Computed values

Crystal  Case  Theory  Remark  Free-surface segregation energy from an interstitial site in bulk RuAl (negative if bound), solute on the RuAl fracture surface [eV]
interstitial B at the coincidence interface of RuAl(110) with O-terminated α-quartz SiO2(0001)  one solute atom per 1.26 nm², matched at 10:6 surface cells, rotated by 0°, SiO2 strained by 1.1% and -1%  r2SCAN  not checked against measurements; an idealized interface, with no sites tried inside the SiO2; the partner has distorted; the fracture surfaces are metastable; a lower, rearranged form isn't counted; may not be fully relaxed; the host has moments that may be an artifact; the interface was relaxed in a higher electronic state; on the faces it's nearly two separate defects; the conductor would break within itself first; the bare oxygen-rich face may have a lower form  -2.02